Calculated properties

formula	symmetry	system	method	remark	classical (Franck-Condon) emission energy for radiative hole capture at charge -2 [eV]
monoclinic HfO2	P21/c	H–F defect pair (H_i–F_i), total magnetic moment 1 μB for q = -1 and 0 μB for q = -2, metastable configuration at q = -2	HISS	one charge is never the lowest (negative U); a lower electronic state was found; the pair isn't bound at some charges; one charge would lose its carrier to a band; the host also self-traps holes; such values missed their lab check	5.73